Simulation summary

Calculations on Al2 O11 Si3 Sn1 (P1) with r²SCAN+D3(BJ) (remark: without LO-TO splitting) yield a top zone-centre optical mode of 1119 1/cm.
Calculations on rhombohedral BiAlO$_{3}$ (R3c) (+2.4% biaxial strain parallel to (11$\bar{2}$0)) with r²SCAN+D3(BJ)-ATM yield an E$_{strain}$ of 10.69 meV per atom and an average in-plane stress (tensile positive) of 6.151 GPa.
Calculations on Ag1 O6 P3 (P2/m) with TASK yield a theoretical E$_{gap}$ of 1.78 eV.
Calculations on C2 N4 Sn1 (Pn$\bar{3}$m) with vdW-DF3-opt2 yield a volume per atom of 28.1 A^3/atom.
With SOGGA, we obtain for NaLiCoSnO4 (P2/m) (remark: doubtful: it includes the strain energy of another functional's geometry) a heat of formation of -1.47 eV atom⁻¹.
Calculations on As3 Ga2 In1 (I$\bar{4}$m2) with GW (G0W0@HSE06) yield a theoretical minimum direct band gap of 1.144 eV.
With DFT-r2SCAN, we obtain for Ag2 B1 Ga1 S4 (I$\bar{4}$) an average high-frequency dielectric constant of 6.664, an isotropically averaged refractive index n(λ → ∞) of 2.582 and a birefringence Δn (n$_{e}$ − n$_{o}$) of -0.083.
Calculations on Ga4P2AsSb (P3m1) with PET-OMat-S (machine-learned potential) yield a VRH shear modulus G of 34.65 GPa, a polycrystalline Young's modulus (Hill) of 87.06 GPa, a single-crystal elastic constant C11 of 104.9 GPa, a single-crystal elastic constant C12 of 38.14 GPa, a single-crystal elastic constant C13 of 30.08 GPa and a single-crystal elastic constant C33 of 130.9 GPa.
Calculations on V2HfWS8 (Pmm2) with DFT (LDA) (remark: doubtful: it includes the strain energy of another functional's geometry) yield a heat of formation of -1.08 eV atom⁻¹.
Calculations on Ir1 Mo2 Nb1 (Ama2) with DFT-HSE06 yield a heat of formation of -0.24 eV atom⁻¹.
Calculations on TiCu3 (P63/mmc) with DFT-PBEsol (remark: without LO-TO splitting) yield a top zone-centre optical mode of 263 1/cm.
Calculations on Au1 Pt3 (Pmmm) with DFT-PBEsol yield a density of states N(E) averaged over approximately E$_{F}$ ± 0.2 eV of 1.383 states/eV per atom, a mean Fermi velocity ⟨v$_{F}$⟩ of 3.233 10⁵ m/s, a polarization-averaged intraband plasma energy of 6.276 eV and a direction-averaged ρλ of 5.959 10⁻¹⁶ Ω m².